Q: What does r2SCAN shifted to the HSE06 gap + spin-orbit coupling give for Li3AtCl2 (Imm2)?
A: The n_a(589 nm) is 1.81, the b-axis refractive index at 589 nm is 1.80 and the refractive index for 589 nm light polarised parallel to the c-axis is 1.82.

Task: estimate the r2SCAN+rVV10 shifted to the HSE06 gap result for C12H10Cu3N36O2 (P-1).
Answer: 589 nm refractive index along an indicatrix axis inclined at 27° to a 1.64, RI at 589 nm (vibration direction 37° from b) 1.96 and principal refractive index at 589 nm (axis inclined 9° to c) 2.03

Task: estimate the r2SCAN shifted to the HSE06 gap + spin-orbit coupling result for SnPbAt4 (P2/m).
Answer: principal refractive index at 589 nm (axis inclined 14° to c) 3.81, b-axis refractive index at 589 nm 3.95 and 589 nm refractive index along an indicatrix axis inclined at 14° to a 3.74

Q: What does r2SCAN+U shifted to the HSE06 gap give for CuMgMn3O8 (C2/m)?
A: The n (λ = 589 nm, E nearly ⊥ ab) is 2.13, the 589 nm refractive index along an indicatrix axis inclined at 3° to a is 2.30 and the b-axis refractive index at 589 nm is 2.34.

Q: What does r2SCAN shifted to the HSE06 gap give for ZnLuPO (R-3m)?
A: The ordinary refractive index at 589 nm is 3.00 and the refractive index for 589 nm light polarised parallel to the c-axis is 3.05.

Q: What does r2SCAN+rVV10 shifted to the HSE06 gap give for C15H14N2O (P-1)?
A: The principal refractive index at 589 nm (axis inclined 27° to c) is 1.66, the RI at 589 nm (vibration direction 27° from b) is 1.85 and the 589 nm refractive index along an indicatrix axis inclined at 28° to a is 1.92.

Q: What does r2SCAN+rVV10 shifted to the HSE06 gap give for Tl3I2Cl (C2/c)?
A: The b-axis refractive index at 589 nm is 2.48, the refractive index for 589 nm light polarised parallel to the c-axis is 2.49 and the refractive index at 589 nm normal to the bc plane is 2.50.

Task: estimate the r2SCAN+U shifted to the HSE06 gap result for the yttrium chromium tantalum oxide YCrTaO6 (P-31c).
Answer: ordinary refractive index at 589 nm 2.31 and refractive index for 589 nm light polarised parallel to the c-axis 2.20

Q: What does r2SCAN shifted to the HSE06 gap + spin-orbit coupling give for ZnNa2Po2 (Ibam)?
A: The n_a(589 nm) is 3.10, the b-axis refractive index at 589 nm is 3.29 and the refractive index for 589 nm light polarised parallel to the c-axis is 3.48.

Q: What does r2SCAN+rVV10 shifted to the HSE06 gap give for TlBiMgBr6 (P-31c)?
A: The ordinary refractive index at 589 nm is 2.20 and the refractive index for 589 nm light polarised parallel to the c-axis is 2.16.

Task: estimate the r2SCAN shifted to the HSE06 gap result for BaGe7N10 (Pc).
Answer: principal refractive index at 589 nm (axis inclined 32° to c) 2.13, b-axis refractive index at 589 nm 2.14 and 589 nm refractive index along an indicatrix axis inclined at 16° to a 2.17

Task: estimate the r2SCAN+rVV10 shifted to the HSE06 gap result for PdGeS3 (C2/m).
Answer: 589 nm refractive index along an indicatrix axis inclined at 5° to a 2.62, n (λ = 589 nm, E nearly ⊥ ab) 3.10 and b-axis refractive index at 589 nm 3.17

Task: estimate the r2SCAN+rVV10 shifted to the HSE06 gap result for the francium uranium sulfide Fr2US3 (C2/m).
Answer: n (λ = 589 nm, E nearly ⊥ ab) 2.11, b-axis refractive index at 589 nm 2.23 and 589 nm refractive index along an indicatrix axis inclined at 7° to a 2.29

Q: What does r2SCAN+U shifted to the HSE06 gap give for the cadmium cobalt plutonium oxide CdCoPuO6 (P-31c)?
A: The ordinary refractive index at 589 nm is 2.77 and the refractive index for 589 nm light polarised parallel to the c-axis is 2.44.

Q: What does r2SCAN shifted to the HSE06 gap give for the cesium americium oxide Cs5AmO6 (C2/m)?
A: The 589 nm refractive index along an indicatrix axis inclined at 19° to a is 1.78, the b-axis refractive index at 589 nm is 1.80 and the principal refractive index at 589 nm (axis inclined 39° to c) is 1.90.

Q: What does r2SCAN+U shifted to the HSE06 gap give for the bismuth cadmium cobalt oxide Bi2CdCoO6 (P1)?
A: The 589 nm refractive index along an indicatrix axis inclined at 25° to a is 3.22, the principal refractive index at 589 nm (axis inclined 10° to c) is 3.54 and the RI at 589 nm (vibration direction 33° from b) is 3.76.

Task: estimate the r2SCAN+rVV10 shifted to the HSE06 gap result for C10H17Cl5ORuS2 (P-1).
Answer: RI at 589 nm (vibration direction 36° from b) 1.79, principal refractive index at 589 nm (axis inclined 38° to c) 1.83 and 589 nm refractive index along an indicatrix axis inclined at 26° to a 1.86

Task: estimate the r2SCAN+rVV10 shifted to the HSE06 gap result for C6H7BrO4 (P-1).
Answer: principal refractive index at 589 nm (axis inclined 37° to c) 1.62, 589 nm refractive index along an indicatrix axis inclined at 20° to a 1.68 and RI at 589 nm (vibration direction 49° from b) 1.69

Task: estimate the r2SCAN shifted to the HSE06 gap result for Sr4V2O9 (P-3c1).
Answer: ordinary refractive index at 589 nm 2.20 and refractive index for 589 nm light polarised parallel to the c-axis 2.12

Q: What does r2SCAN shifted to the HSE06 gap give for AlAcTeO6 (P-31c)?
A: The ordinary refractive index at 589 nm is 1.84 and the refractive index for 589 nm light polarised parallel to the c-axis is 1.83.

Task: estimate the r2SCAN+rVV10 shifted to the HSE06 gap result for C6O3N6 (P2_1).
Answer: b-axis refractive index at 589 nm 1.70, principal refractive index at 589 nm (axis inclined 19° to c) 1.81 and 589 nm refractive index along an indicatrix axis inclined at 37° to a 2.17

Q: What does r2SCAN shifted to the HSE06 gap give for CuSeO3 (Pbca)?
A: The n_a(589 nm) is 2.22, the b-axis refractive index at 589 nm is 2.18 and the refractive index for 589 nm light polarised parallel to the c-axis is 1.86.

Q: What does r2SCAN+rVV10 shifted to the HSE06 gap give for ZnBr2·2H2O (Immm)?
A: The n_a(589 nm) is 1.72, the b-axis refractive index at 589 nm is 1.74 and the refractive index for 589 nm light polarised parallel to the c-axis is 1.72.

Q: What does r2SCAN+rVV10 shifted to the HSE06 gap give for C20H22F4O6S2 (C2)?
A: The principal refractive index at 589 nm (axis inclined 10° to c) is 1.59, the b-axis refractive index at 589 nm is 1.70 and the 589 nm refractive index along an indicatrix axis inclined at 17° to a is 1.78.

Q: What does r2SCAN+rVV10 shifted to the HSE06 gap give for Sc2CF2 (R-3m)?
A: The ordinary refractive index at 589 nm is 3.30 and the refractive index for 589 nm light polarised parallel to the c-axis is 2.40.

Q: What does r2SCAN+U+rVV10 shifted to the HSE06 gap give for Rb2VI2Cl4 (I4/mmm)?
A: The ordinary refractive index at 589 nm is 1.84 and the refractive index for 589 nm light polarised parallel to the c-axis is 1.87.

Task: estimate the r2SCAN+rVV10 shifted to the HSE06 gap result for Cd5PoS4 (I-4m2).
Answer: ordinary refractive index at 589 nm 2.64 and refractive index for 589 nm light polarised parallel to the c-axis 2.72

Task: estimate the r2SCAN+rVV10 shifted to the HSE06 gap result for C20H13I (R-3).
Answer: ordinary refractive index at 589 nm 1.88 and refractive index for 589 nm light polarised parallel to the c-axis 2.09

Q: What does r2SCAN shifted to the HSE06 gap give for the calcium thorium zirconium phosphide Ca3Th2ZrP6 (C2/m)?
A: The n (λ = 589 nm, E nearly ⊥ ab) is 3.26, the b-axis refractive index at 589 nm is 4.00 and the 589 nm refractive index along an indicatrix axis inclined at 6° to a is 4.11.

Task: estimate the r2SCAN+rVV10 shifted to the HSE06 gap result for the barium indium titanium telluride Ba2InTiTe5 (Cmc2_1).
Answer: n_a(589 nm) 3.92, b-axis refractive index at 589 nm 3.36 and refractive index for 589 nm light polarised parallel to the c-axis 3.50

Q: What does r2SCAN+rVV10 shifted to the HSE06 gap give for the cesium gadolinium copper sulfide CsGd2CuS4 (Cmcm)?
A: The n_a(589 nm) is 2.61, the b-axis refractive index at 589 nm is 2.49 and the refractive index for 589 nm light polarised parallel to the c-axis is 2.69.

Q: What does r2SCAN shifted to the HSE06 gap give for the bismuth indium fluoride BiInF6 (R-3)?
A: The ordinary refractive index at 589 nm is 1.59 and the refractive index for 589 nm light polarised parallel to the c-axis is 1.61.